Calculated properties

Formula  Case  Method  Remark  Transition-state energy referenced to the vapour-phase reactant [eV]  Transition-state energy relative to that on the clean surface, both referenced to the gas phase [eV]
the reaction MoOF4* → MoF4* + O* on Mo(110) precovered with 3.6 C2H5 per nm²  1.12 nm² cell  rev-vdW-DF2  this method missed its lab check on clean surfaces' barriers  -3.35  0.12